Simulation summary

a-Al25.8Si12.7Hf3.8O29.4N28.3 by r2SCAN (remark: a learned potential made the glass) -> total dielectric constant (electronic + ionic) 9.831
a-Hf-La-O (cation ratio Hf:La = 90:10) by r2SCAN (remark: a learned potential made the glass) -> total dielectric constant (electronic + ionic) 19.429
a-IZO (In:Zn = 94:6) by r2SCAN with HSE06's shift (remark: a learned potential made the glass) -> index of refraction at 633 nm 2.171
a-SiO2, C substituting for Si by HSE06 (remark: this method missed its lab check; a learned potential made the glass; HSE06 spreads holes too much in silica; often inside a band) -> standard deviation of the vertical -1 → -2 trap level above the valence band edge, taken over sites 0.12 eV